Formula & Symmetry & System & Theory & Result \\
\hline
Mg₂HgZn₂Te₅ & R3m & R3m order with 12% unlike pairs & PBE & configurational energy relative to the ordered R3m structure containing 0% unlike pairs -0.060 meV/atom \\
SrZrGaSb & Amm2 & +2% uniaxial strain along [100] & PBE & density of states within about 0.2 eV of the Fermi energy 0.608 states/eV per atom; avg. Fermi velocity vF 3.585 10⁵ m/s \\